compound & space group & case & functional & result \\
\hline
AgCuS(100) surface & Cmcm & 3.9 Å thick & DFT-PBE & VBM depth below vacuum 5.32 eV \\
MnP-type PdSi(100) surface & Pnma & 8.3 Å thick & SevenNet-0 (machine-learned potential) & surface formation energy 1.06 J/m² \\
Nb$_{3}$S$_{8}$Ta & - & atomically thin sheet & DFT (LDA) & density of electronic states g(E) within roughly 0.4 eV on either side of the Fermi level 0.637 states/eV per atom \\
RuO2 & P42/mnm & neutral C interstitial, 24-atom cell & r2SCAN+rVV10 & density of electronic states g(E) within roughly 0.4 eV on either side of the Fermi level 0.456 states/eV per atom \\